DFT results

r2SCAN+rVV10 predicts that Ge-site Co in trigonal Sc3GeS2 (space group P-3m1, #164) (1-in-4 replacement) has a substitutional energy of 2.66 eV.
rev-vdW-DF2 gives a neutral Ge-site vacancy (site 4 of 9) in triclinic Sn3Ge9Si2 (space group P1, #1) (pure-element reservoirs, 28-atom supercell) (remark: doubtful: it includes the strain energy of another functional's geometry) a defect formation energy of 1.37 eV.